First-principles data

Formula; System; Functional; Remark; Result
InGaZnO4 in the amorphous phase; "In atom (bonded to 5 O; 3.17 Å from the defect) at an O vacancy holding one H (charge -1; as H on metal; the missing O was bonded to 2 Ga and 1 Zn; nearest metals Ga at 1.9 Å, Zn at 2.1 Å, Ga at 2.7 Å, Ga at 3.1 Å and Zn at 3.4 Å)"; r²SCAN; "such values missed their lab check, which had only other elements; a learned potential made the glass; it may ionize in a larger cell; metals trap two of the electrons, and in HSE06 such forms are almost never as stable as charge +1"; "¹¹⁵In C_Q 143 MHz; quadrupolar asymmetry parameter ηQ 0.24"
amorphous In-Ga-Zn oxide (In:Ga:Zn = 10:1:1); In atom (bonded to 5 O at 2.03 to 2.20 Å), defect-free, quenched sample 4; LAK on r2SCAN geometries; "such values missed their lab check, which had only other elements; a learned potential made the glass"; ¹¹⁵In C_Q -188 MHz
amorphous In-Ga-Zn-O (In:Ga:Zn = 2:1:2); "In atom (bonded to 5 O; 3.39 Å from the defect) at an O vacancy (charge +2; the missing O was bonded to 2 In, 1 Ga and 1 Zn; nearest metals Ga at 2.1 Å, Zn at 2.4 Å, In at 2.4 Å, In at 2.6 Å and Ga at 3.2 Å)"; r²SCAN; "such values missed their lab check, which had only other elements; a learned potential made the glass"; "¹¹⁵In C_Q 170 MHz; quadrupolar asymmetry parameter ηQ 0.23"
amorphous In-Ga-Zn-O (In:Ga:Zn = 4:2:3); "In atom (bonded to 6 O; 2.92 Å from the defect) at interstitial H (charge -1; as H on metal; nearest metals Zn at 1.6 Å, In at 2.1 Å, In at 2.9 Å, In at 3.0 Å and In at 3.1 Å)"; HSE06 on r2SCAN geometries; "such values missed their lab check, which had only other elements; a learned potential made the glass; usually not the lowest form at this charge"; ¹¹⁵In C_Q -129 MHz
non-crystalline In-Ga oxide of metal composition In:Ga = 1:2; "In atom (bonded to 6 O; 3.96 Å from the defect) at an O vacancy (charge 0; the missing O was bonded to 1 In and 2 Ga; nearest metals Ga at 1.6 Å, Ga at 1.8 Å, In at 2.2 Å, Ga at 3.2 Å and Ga at 3.5 Å)"; HSE06 on r2SCAN geometries; "such values missed their lab check, which had only other elements; a learned potential made the glass"; ¹¹⁵In C_Q -343 MHz
amorphous In2O3; In atom (bonded to 5 O at 2.09 to 2.16 Å), defect-free, quenched sample 1; r²SCAN; "such values missed their lab check, which had only other elements; a learned potential made the glass"; "¹¹⁵In C_Q 195 MHz; quadrupolar asymmetry parameter ηQ 0.40"
amorphous In-Ga-Zn oxide (In:Ga:Zn = 5:1:6); "In atom (bonded to 6 O; 3.52 Å from the defect) at interstitial H (charge -1; as H on metal; nearest metals In at 1.9 Å, Zn at 1.9 Å, Zn at 3.0 Å, In at 3.1 Å and In at 3.3 Å)"; LAK on r2SCAN geometries; "such values missed their lab check, which had only other elements; a learned potential made the glass; usually not the lowest form at this charge; the sign means little, as η is near 1"; ¹¹⁵In C_Q 144 MHz
non-crystalline In-Ga oxide of metal composition In:Ga = 1:1; "In atom (bonded to 5 O; 3.04 Å from the defect) at interstitial H (charge +1; as a hydroxyl; nearest metals In at 2.7 Å, In at 2.7 Å, In at 2.9 Å, Ga at 2.9 Å and In at 3.0 Å)"; HSE06 on r2SCAN geometries; "such values missed their lab check, which had only other elements; a learned potential made the glass"; ¹¹⁵In C_Q 272 MHz
non-crystalline In-Ga oxide of metal composition In:Ga = 3:1; "In atom (with a share of the trapped electrons; neighbours O at 2.07, 2.09 and 2.20 Å; nearest metal In at 2.71 Å; 3.1 Å from the defect) at an O vacancy holding one H (charge -1; as H on metal; the missing O was bonded to 3 In and 1 Ga; nearest metals In at 2.0 Å, Ga at 2.1 Å, In at 2.5 Å, In at 3.3 Å and In at 3.6 Å)"; r²SCAN; "such values missed their lab check, which had only other elements; a learned potential made the glass; it may ionize in a larger cell; metals trap two of the electrons, and in HSE06 such forms are almost never as stable as charge +1; includes a lasting rearrangement of the glass"; "¹¹⁵In C_Q 277 MHz; quadrupolar asymmetry parameter ηQ 0.17"
amorphous In-Ga-Zn-O (In:Ga:Zn = 3:1:1); "In atom (bonded to 5 O; 2.90 Å from the defect) at interstitial H (charge -1; as H on metal; nearest metals In at 2.0 Å, In at 2.0 Å, In at 2.8 Å, In at 2.9 Å and In at 3.0 Å)"; r²SCAN; "such values missed their lab check, which had only other elements; a learned potential made the glass; usually not the lowest form at this charge; includes a lasting rearrangement of the glass"; "¹¹⁵In C_Q 179 MHz; quadrupolar asymmetry parameter ηQ 0.88"
amorphous In-Ga-Zn-O (In:Ga:Zn = 1:1:2); "In atom (bonded to 4 O; to 5 O without the defect; 3.01 Å from the defect) at an O vacancy holding one H (charge -1; as H on metal; the missing O was bonded to 2 Ga and 1 Zn; nearest metals Ga at 1.6 Å, Zn at 2.0 Å, In at 3.0 Å, Zn at 3.2 Å and Zn at 3.4 Å)"; HSE06 on r2SCAN geometries; "such values missed their lab check, which had only other elements; a learned potential made the glass; it may ionize in a larger cell; metals trap two of the electrons, and in HSE06 such forms are almost never as stable as charge +1; includes a lasting rearrangement of the glass"; ¹¹⁵In C_Q -280 MHz
amorphous In-Ga-Zn-O (In:Ga:Zn = 1:2:1); "In atom (bonded to 5 O and 1 H; to 5 O without the defect; 1.90 Å from the defect) at interstitial H (charge -1; as H on metal; nearest metals Zn at 1.8 Å, In at 1.9 Å, Zn at 2.8 Å, Ga at 3.0 Å and Zn at 3.2 Å)"; r²SCAN; "such values missed their lab check, which had only other elements; a learned potential made the glass; usually not the lowest form at this charge; includes a lasting rearrangement of the glass"; "¹¹⁵In C_Q -198 MHz; quadrupolar asymmetry parameter ηQ 0.28"
amorphous In-Ga-Zn-O (In:Ga:Zn = 4:1:1); "In atom (neighbours O at 2.05, 2.09, 2.14 and 2.20 Å; H at 1.85 Å; nearest metal In at 3.08 Å; 1.85 Å from the defect) at interstitial H (charge -1; as H on metal; nearest metals In at 1.9 Å, In at 2.1 Å, In at 2.9 Å, In at 3.0 Å and Zn at 3.4 Å)"; HSE06 on r2SCAN geometries; "such values missed their lab check, which had only other elements; a learned potential made the glass; usually not the lowest form at this charge"; "¹¹⁵In C_Q 254 MHz; quadrupolar asymmetry parameter ηQ 0.40"
amorphous In-Ga-Zn-O (In:Ga:Zn = 1:3:2); "In atom (bonded to 5 O; 3.85 Å from the defect) at interstitial H (charge +1; as a hydroxyl; nearest metals Ga at 2.5 Å, Ga at 2.6 Å, In at 2.9 Å, In at 3.3 Å and Zn at 3.5 Å)"; LAK on r2SCAN geometries; "such values missed their lab check, which had only other elements; a learned potential made the glass; the sign means little, as η is near 1"; ¹¹⁵In C_Q 225 MHz
amorphous In-Ga-Zn-O (In:Ga:Zn = 1:1:4); "In atom (bonded to 6 O; to 5 O without the defect; 2.79 Å from the defect) at interstitial H (charge -1; as a hydroxyl; nearest metals Zn at 2.3 Å, In at 2.6 Å, Ga at 2.7 Å, In at 2.8 Å and Ga at 2.8 Å)"; LAK on r2SCAN geometries; "such values missed their lab check, which had only other elements; a learned potential made the glass; it may ionize in a larger cell; metals trap two of the electrons, and in HSE06 such forms are almost never as stable as charge +1"; ¹¹⁵In C_Q -290 MHz
non-crystalline In-Zn oxide of metal composition In:Zn = 1:1; "In atom (bonded to 5 O; 2.98 Å from the defect) at interstitial H (charge +1; as a hydroxyl; nearest metals Zn at 2.2 Å, Zn at 2.4 Å, Zn at 2.5 Å, In at 2.6 Å and In at 2.7 Å)"; HSE06 on r2SCAN geometries; "such values missed their lab check, which had only other elements; a learned potential made the glass; includes a lasting rearrangement of the glass"; ¹¹⁵In C_Q -375 MHz